Simulation summary

r2SCAN run on YCuSi (yttrium copper silicide) in P-6m2, hexagonal, treated as non-magnetic finished: calculated density = 5.31 g/cm^3, cohesive energy (E_coh) = 4.94 eV per atom, DOS(EF) = 0.506 per eV per atom
r2SCAN run on ThTi2Fe9 in R-3m finished: site magnetic moment (max.) = 2.61 μB, spontaneous magnetization = 1.22 T, absolute value of the spin polarization at EF = 34 %
PET-MAD, harmonic, on a structure that the potential relaxed and DFT didn't run on Sr2TaP2 in P4/nmm finished: frequency of the softest zone-centre optic mode with a machine-learning interatomic potential (negative when imaginary) = -18 cm-1, highest zone-centre mode wavenumber from an ML force field neglecting LO/TO splitting = 318 cm-1, lowest vibrational wavenumber among modes that double the unit cell (machine-learned force field, negative when imaginary) = -15 cm-1, most negative phonon frequency (MLIP, 0 if no imaginary modes) = -18 cm-1, upper limit of the phonon spectrum predicted by an ML potential = 318 cm-1
r²SCAN+rVV10 run on ZrTiAs2Te2 in Pmmm, orthorhombic finished: calculated density = 7.01 g/cm^3, energy above the convex hull of competing phases = 8 meV atom⁻¹, cohesive energy (E_coh) = 4.58 eV per atom, DOS(EF) = 0.16 per eV per atom